With HSE06, we obtain for an O vacancy near the SiO2/Si(001) interface (model 2) (1.4 Å into the Si from interface 1, total charge 0, reaction: Si-Si + HCl → Si-Cl + H-Si) (remark: one path at one site in one model; may include a change elsewhere in the stack; not checked against measurements) an activation energy of the forward reaction of 1.54 eV, a reverse reaction barrier of 1.46 eV and a reaction energy, ΔE of 0.08 eV.
Calculations on a Si dangling bond (backed by two Si and one O) near the interface of HfSiO4 on Si(001) (0.7 Å into the Si from interface 1, the upper (001) face of Si against HfSiO4, total charge +1, reaction: Si-H + H on an anion → bare Si + H2) with HISS (remark: one path at one site in one model; the reactants have a lower arrangement; the same calculation in HSE06 missed its lab check) yield an activation energy of the forward reaction of 0.71 eV and a reaction energy, ΔE of 0.60 eV.